Within the study of a defect (r2SCAN+rVV10, against HSE06's band edges, with one trapped carrier's self-interaction removed), lithium incorporated on the gallium sublattice (Li<sub>Ga</sub>) in AgMg<sub>2</sub>GaTe<sub>4</sub> (I-42m) is found to have a formation energy of the defect with the Fermi level at mid-gap, under growth conditions that favour it of 1.00 eV. Within r2SCAN meta-GGA, LiTaTeO6 (R3) is found to have a V/N of 11.3 A^3/atom. the (112) GdMg<sub>2</sub>Au surface (Cmcm) was studied in r2SCAN meta-GGA, where its surface energy γ equals 0.98 J/m2. Within r2SCAN meta-GGA, ordered Mg<sub>0.5</sub>Cd<sub>0.5</sub>Te<sub>0.75</sub>Se<sub>0.25</sub> (P-4m2) is found to have a mass density of 4.70 g cm⁻³, a formation energy ΔE<sub>cp</sub> relative to the most competing phases of 19 meV atom⁻¹ and a cohesive energy of the solid of 2.76 eV atom⁻¹. Within r2SCAN+rVV10, a neutral Te vacancy in TmAgTe2 (P3m1) (remark: 4f moments left out) is found to have a change in net magnetic moment per vacancy of 0.00 Bohr magnetons. Within DD-r2SCANH with spin-orbit coupling, ordered Hg<sub>0.25</sub>Zn<sub>0.75</sub>S (Pmn2<sub>1</sub>) is found to have a DD-r2SCANH minimum direct gap minus fundamental gap of 0.00 eV. Co<sub>16</sub>Ge<sub>7</sub>VO<sub>32</sub> (P-43m) was studied in HSE06 hybrid DFT, where its V/N equals 10.3 A^3/atom. Within r2SCAN meta-GGA, Ba<sub>3</sub>Lu<sub>4</sub>O<sub>9</sub> (R3) is found to have a mass density of 8.07 g cm⁻³, a formation energy ΔE<sub>cp</sub> relative to the most competing phases of -12 meV atom⁻¹ and a cohesive energy of the solid of 6.55 eV atom⁻¹. Within r2SCAN meta-GGA, the (0001) Mg<sub>2</sub>ZrIr<sub>3</sub> surface (P-3m1) is found to have an electron work function of 4.31 eV. the (1-31) ordered Hf<sub>0.0625</sub>Zr<sub>0.9375</sub>O<sub>2</sub> surface (P1) was studied in r2SCAN meta-GGA, where its surface energy γ equals 1.38 J/m2. Within r2SCAN meta-GGA, WAlB (Cmcm) is found to have a mass density of 10.61 g cm⁻³, a formation energy ΔE<sub>cp</sub> relative to the most competing phases of -22 meV atom⁻¹ and a Fermi-level density of states of 0.19 per eV per atom. Within r2SCAN+rVV10, Pt<sub>2</sub>HgBi (P-6m2) is found to have a mass density of 15.65 g cm⁻³, a formation energy ΔE<sub>cp</sub> relative to the most competing phases of 13 meV atom⁻¹, a cohesive energy of the solid of 4.05 eV atom⁻¹ and a Fermi-level density of states of 0.40 per eV per atom.